Computed values

According to hybrid DFT (HSE06), W2VSnS8 (space group P3m1) has a density of states within about 0.4 eV of the Fermi level of 0.265 states/eV per atom, a spin polarisation near the Fermi level of 42.30 % and a largest spin moment on one atom of 1.216 μB.
At the TM level, Pb7HgSe7Te (space group P3m1) shows a density of states within about 0.4 eV of the Fermi level of 0.094 states/eV per atom.
At the hybrid DFT (HSE06) level, Co5GaC2 (space group Immm) shows a density of states within about 0.4 eV of the Fermi level of 0.242 states/eV per atom, a spin polarisation near the Fermi level of -2.13 % and a largest spin moment on one atom of 1.994 μB.
According to DFT-LDA, Pd3NiAu2 (space group P4/mmm) (no spin) has a density of states within about 0.4 eV of the Fermi level of 1.285 states/eV per atom.
According to DFT-LDA, Zr3Bi2As (space group Cmcm) (lattice parameters set to Zr3Bi2Sb values) has a density of states within about 0.4 eV of the Fermi level of 0.624 states/eV per atom.
According to HSE06+D3(BJ), HfZr2TiTe8 (space group P2/m) has a density of states within about 0.4 eV of the Fermi level of 0.232 states/eV per atom.
At the DFT (PBEsol) level, V3Co2 (space group C2/c) shows a density of states within about 0.4 eV of the Fermi level of 1.297 states/eV per atom.
According to DFT (PBEsol), U3As4 (space group I-43d) has a density of states within about 0.4 eV of the Fermi level of 2.102 states/eV per atom, a spin polarisation near the Fermi level of 74.81 % and a largest spin moment on one atom of 1.716 μB. When it is measured, the ordered moment is 1.82 μB (Th3P4 type, for U, net moment along [111]).
At the r2SCAN+SOC level, PuNi2Si2 (space group I4/mmm) shows a density of states within about 0.4 eV of the Fermi level of 1.044 states/eV per atom, a largest spin moment on one atom of 4.747 μB and a largest orbital moment on one atom, in size of 1.588 μB.
According to DFT (PBEsol), ZrPt2Ni (space group I4/mmm) has a density of states within about 0.4 eV of the Fermi level of 0.694 states/eV per atom.
According to DFT (r2SCAN), WO2 (space group Pbcn) (lattice parameters set to SnO2 values) has a density of states within about 0.4 eV of the Fermi level of 0.387 states/eV per atom.
According to rMS-RPBEl, Zr8Au2GaPd (space group P422) has a density of states within about 0.4 eV of the Fermi level of 1.237 states/eV per atom.
According to DFT (r2SCAN), Cr3WB4 (space group Pc) (-1.2% biaxial strain in the (001) plane) has a density of states within about 0.4 eV of the Fermi level of 0.523 states/eV per atom, an energy relative to the unstrained cell of 5.644 meV/atom and a mean in-plane stress, positive in tension of -8.641 GPa.
At the OFR2 level, HfVSn2S8 (space group P3m1) (spin-paired calculation) shows a density of states within about 0.4 eV of the Fermi level of 0.358 states/eV per atom.
According to rMS-RPBEl, ordered SnSi2.5Ge1.5C2 (space group R3m) (P = 1 GPa) has a density of states within about 0.4 eV of the Fermi level of 0.181 states/eV per atom.
According to MS1, Ti3MoSi4C8 (space group R3m) (P = 3 GPa) has a density of states within about 0.4 eV of the Fermi level of 0.213 states/eV per atom.
According to DFT (r2SCAN), Y5Ge3 (space group P63/mcm) (P = 1.5 GPa) has a density of states within about 0.4 eV of the Fermi level of 0.518 states/eV per atom.
According to rVV10, ReW3S4Se4 (space group Imm2) has a density of states within about 0.4 eV of the Fermi level of 0.216 states/eV per atom.
According to optPBE-vdW, LuWO4 (space group I41/a) (remark: doubtful: the average over energy may be far from the value at the Fermi level itself, and can even change the other way) has a density of states within about 0.4 eV of the Fermi level of 0.583 states/eV per atom.
According to DFT (PBEsol), Pt4CoNi (space group P4/nmm) (strained +4.5% in shear between [110] and [001]) has a density of states within about 0.4 eV of the Fermi level of 1.226 states/eV per atom, a spin polarisation near the Fermi level of -35.12 %, a largest spin moment on one atom of 2.008 μB, an energy relative to the unstrained cell of 11.41 meV/atom and a shear stress of 5.893 GPa.
At the AM05+U level, Ca3FeRuSe8 (space group R3m) shows a density of states within about 0.4 eV of the Fermi level of 0.519 states/eV per atom, a spin polarisation near the Fermi level of 9.84 % and a largest spin moment on one atom of 3.576 μB.
According to DFT-LDA, ordered Hf0.5Ti0.5Nb0.5Ta0.5C2 (space group P-1) (-2.4% isotropic strain within the (100) plane) has a density of states within about 0.4 eV of the Fermi level of 0.289 states/eV per atom.
At the HSE06+D3(BJ) level, ordered TiSe1.5Te0.5 (space group P-6m2) (uniaxial strain ε = +2.4% along [0001]) shows a density of states within about 0.4 eV of the Fermi level of 0.282 states/eV per atom.
According to TASK, CaY3Al8 (space group R3m) (-2% biaxial strain in the (0001) plane) has a density of states within about 0.4 eV of the Fermi level of 0.446 states/eV per atom.